When Bi1 Cs2 F5 O1 in I4mm is calculated with r2SCAN (remark: without LO-TO splitting), the maximum zone-center phonon frequency (no LO-TO splitting) is 685 cm-1.
When Br1 N3 Sr1 in P2_1/m is calculated with PET-MAD-S 1.6+D3(BJ) (machine-learned potential), the lowest optical phonon frequency at Γ (imaginary shown as negative) is 80.15 cm-1.
When Ba1 La1 Si2 Zn2 in P-3m1 is calculated with r2SCAN, the lowest optical phonon frequency at Γ (imaginary shown as negative) is 73.50 cm-1.
We ran PBEsol on Ga3 La1 Sc2 in P4/mmm (biaxially strained by +1.6% in the (001) plane, cell otherwise fixed) and found that its DOS near E_F (about ±0.2 eV) is 0.518 states/eV per atom, its E_strain is 5.096 meV per atom and its average in-plane normal stress (+ tensile, − compressive) is 2.398 GPa.
When ErPtBi in F-43m (-2% biaxial strain in the (001) plane) is calculated with PBEsol (remark: doubtful), the DOS near E_F (about ±0.2 eV) is 2.731 states/eV per atom and the E_strain is 9.184 meV per atom.
We ran r2SCAN on ordered Mo3Sn0.5Ge0.5 in Pm-3 and found that its compression modulus is 239 GPa.
We ran BEEF-vdW on Cl6 Ge1 Sr1 in Fm-3m (remark: without LO-TO splitting) and found that its maximum zone-center phonon frequency (no LO-TO splitting) is 315 cm-1.
We ran r2SCAN on Au1 Ba1 Si1 Zn2 in I4mm and found that its lowest optical phonon frequency at Γ (imaginary shown as negative) is 82.92 cm-1.
When ordered Ge0.4Sn0.6 in R3m (biaxially strained by +4.5% in the (0001) plane, cell otherwise fixed) is calculated with r2SCAN+rVV10, the computed band-gap energy is 0.00 eV.
We ran PBEsol on Cu1 In1 Mg1 Rh1 in Pmmm and found that its ΔE_f is -0.28 eV atom⁻¹.
We ran r2SCAN on rock-salt yttrium(III) nitride in Fm-3m (+1.5% equibiaxial strain in (001)) (remark: without LO-TO splitting) and found that its maximum zone-center phonon frequency (no LO-TO splitting) is 243 cm-1.
When O5 Sc2 Sr2 in C2/m is calculated with PBEsol, the reciprocal of the direction-averaged inverse hole effective mass is 1.505 m_0, the Voigt–Reuss–Hill shear modulus is 58.58 GPa, the polycrystalline Young's modulus (Hill) is 152.9 GPa, the isotropic Poisson ratio (VRH) is 0.305 and the polycrystalline longitudinal elastic wave velocity v_l is 6.713 km s⁻¹.
When Ir2 Li1 in Fd-3m is calculated with r2SCAN, the atomic volume is 16.0 Å³ per atom.
We ran PET-OMAD-S (machine-learned potential) on infinite-layer CaCuO2 (biaxially strained by +3% in the (100) plane, cell otherwise fixed) and found that its E_strain is 16.45 meV per atom and its average in-plane normal stress (+ tensile, − compressive) is 7.095 GPa.
We ran PET-OMAD-S (machine-learned potential) on Al1 Ga2 N1 P2 in I-4m2 (-1.2% equibiaxial strain in (001)) and found that its E_strain is 2.040 meV per atom and its average in-plane normal stress (+ tensile, − compressive) is -1.683 GPa.
We ran SevenNet-l3i5 (machine-learned potential) on ordered BeS0.5Se0.5 in I-42d (at 16 GPa) and found that its atomic volume is 13.8 Å³ per atom.